Calculations on the gas-phase dissociation SOF3 → SOF2 + F with r²SCAN-D4//ωB97X-D3(BJ) (remark: not checked against measurements) yield a bond dissociation energy (BDE) at 0 K of 1.32 eV.
Calculations on B2 MgAu (Pm-3m) ((001) top surface, current in that plane and perpendicular to [100], single crystal with fully diffuse surfaces) with r²SCAN + a Boltzmann size-effect model (remark: not checked against measurements; its bulk resistivity comes from a calculation that missed its lab check) yield a line resistivity at 295 K (5 nm CD, aspect ratio 1) of 19.5 micro-ohm cm, a line resistivity at 295 K (10 nm CD, aspect ratio 1) of 12.9 micro-ohm cm and a line resistivity at 295 K (20 nm CD, aspect ratio 1) of 9.40 micro-ohm cm.
With RPBE ΔSCF on r²SCAN+rVV10 geometries, we obtain for a C atom (bonded to 3 H and C; C-C 1.51 Å) of gaseous N,N'-diisopropylacetamidine (HiPr-amd) (in the isolated-molecule limit) a C 1s XPS binding energy on the vacuum scale with single-line experimental calibration of 290.66 eV and a C 1s BE shift from C with 4 bonded H neighbors in CH4 vapor of -0.18 eV.
With LAK on r²SCAN geometries, we obtain for a Ga atom (neighbours O at 1.80, 1.87 and 1.90 Å; nearest metal Zn at 2.79 Å; 1.58 Å from the defect) at an O vacancy (charge +1; the missing O was bonded to 1 Ga and 3 Zn; nearest metals Zn at 1.4 Å, Ga at 1.6 Å, Ga at 3.2 Å, Zn at 3.2 Å and Ga at 3.6 Å) in In-Ga-Zn oxide (amorphous, 1:3:2 metal atomic ratio) (remark: not checked against measurements; a learned potential made the glass; the isotropic part lacks core polarization; this form is never the stable one in HSE06) a ⁶⁹Ga isotropic hyperfine coupling constant of 931 MHz, a ⁶⁹Ga principal HFCC (smallest in magnitude) of 868 MHz, a principal value of A(⁶⁹Ga) with the second-largest magnitude of 872 MHz and a principal ⁶⁹Ga hyperfine coupling constant of largest magnitude of 1054 MHz.
With ωB97M-V//ωB97X-D3(BJ), we obtain for the gas-phase dissociative ionization e⁻ + SnHEt3 → SnHEt2⁺ + C2H5 + 2 e⁻ (remark: not checked against measurements) a 0 K thermochemical threshold energy of 9.24 eV.
With LAK, we obtain for dhcp La (P63/mmc) (r2SCAN structure) (remark: the structure isn't fully relaxed; the lattice has imaginary phonons at 295 K in one or more functionals) a ρ₀λ product along a (constant mean free path approximation) of 13.8 ×10⁻¹⁶ Ω m², a ρλ along the c axis at constant λ of 11.4 ×10⁻¹⁶ Ω m² and a product of bulk resistivity and electron mean free path ρ_0λ (constant λ, conductivity averaged over directions) of 12.9 ×10⁻¹⁶ Ω m².
With RPBE//r²SCAN+rVV10, we obtain for the reaction Zr* + F* + HCl(g) → ZrCl* + HF(g) at a top Zr atom (originally bonded to 6 F) on (100) face of β-ZrF4 (1.54 nm^2 surface supercell) (remark: not checked against measurements) an energy change on ligand uptake of 0.38 eV.
With r²SCAN+rVV10, we obtain for wurtzite ZnO with Mg on 50% of the cation sites, with the dopants filling adjacent basal planes in turn (stress-free, Zn24Mg24O48 cell, single domain) (remark: not checked against measurements) an elastic stiffness constant C11 of 209 GPa, an elastic stiffness constant C12 of 120 GPa, an elastic stiffness constant C13 of 106 GPa, an elastic stiffness constant C33 of 180 GPa and an elastic stiffness constant C44 of 46 GPa.
Calculations on loss of one H atom from adsorbed CH3C(CH)CH2 to the surface, forming CH3C(C)CH2* and H*, on Al-terminated Al3Ta(110) with RPBE//rev-vdW-DF2 (remark: not checked against measurements) yield a Δ_rE for separately adsorbed species of 0.63 eV.
With r²SCAN+rVV10, we obtain for W_3 cluster on the clean AlN(10-10) surface (most stable isomer lying flat on the surface) a d_min(W-W) in the cluster of 2.33 Å, a shortest distance to a surface N atom of 2.02 Å, a Bader net charge on the supported cluster (positive = electron-deficient) of -0.12 e, a m_s of the cluster (Hirshfeld, net) of 1.6 μB and a cluster/support interaction energy with the isolated cluster kept at its adsorbed geometry (positive for attraction) of 7.46 eV.
Calculations on the reaction Si2H6(g) → SiH3* + SiH3* (dissociative adsorption; the two halves go to the two atoms of one dimer) at whichever two nearby dimer atoms give the lowest path (bare Si and bare Si) on otherwise bare Ge(001)-2×1 surface with a full top layer of Si atoms (periodic surface cell, 2.56 nm²) with r²SCAN+rVV10 (remark: not checked against measurements) yield a precursor-state adsorption energy before reaction (negative = bound) of -0.60 eV and an energy change on going from the separated reactants to the product of -2.60 eV.
Calculations on the gas-phase dissociative ionization e⁻ + SiMe2Br2 → SiMe2Br + Br⁺ + 2 e⁻ with ωB97M-V//ωB97X-D3(BJ) (remark: not checked against measurements) yield a 0 K thermochemical threshold energy of 15.87 eV.
With DFT-r2SCAN, we obtain for H_i defect in amorphous In-Ga-Zn oxide, cation ratio In:Ga:Zn = 3:2:1 (charge -1, hydroxyl O bonded to Ga at 1.97 Å and In at 2.22 and 2.36 Å, next O at 1.6 Å from H) (remark: a learned potential made the glass; this method's wavenumbers just missed their lab check) a harmonic wavenumber of the O–H stretching mode of 2882 cm⁻¹, an O–H bond length of 1.007 Å and a Bader charge of the hydrogen atom of 0.64 e.
With r²SCAN+rVV10, we obtain for an unsupported 5-cation-layer (111) slab cleaved from ferroelectric o-ZrO2 (Pca21) (polar axis along c, 6 H2O adsorbed on each surface per 46 Å² cell) (remark: not checked against measurements) a layer-resolved ECoN, cation layer 1 from the positive (P+) polar surface of 6.4, a layer-resolved ECoN, cation layer 2 from the positive (P+) polar surface of 6.5, a layer-resolved ECoN, cation layer 3 from the positive (P+) polar surface of 6.5, a layer-resolved ECoN, cation layer 4 from the positive (P+) polar surface of 6.5 and a layer-resolved ECoN, cation layer 5 from the positive (P+) polar surface of 6.6.
With DFT-HSE06, we obtain for wz-AlN with La on 25% of all cation sites, added plane by plane to adjacent (0001) layers (fully relaxed Al36La12N48 supercell) (remark: the same calculation in r2SCAN+rVV10 missed its lab check; the cell is held, and may deform if free) an ordinary component of the high-frequency dielectric tensor, E ⊥ c of 6.07 and an optical dielectric constant along the c-axis of 5.21.
With r²SCAN+rVV10//rev-vdW-DF2, we obtain for cyclo[C(CHCH)CCCHCH]* + * → cyclo[C(CHC)CCCHCH]* + H* over Ru(10-15) (remark: the same calculation in rev-vdW-DF2 missed its lab check) an E_a from the adsorbed reactant of 0.54 eV.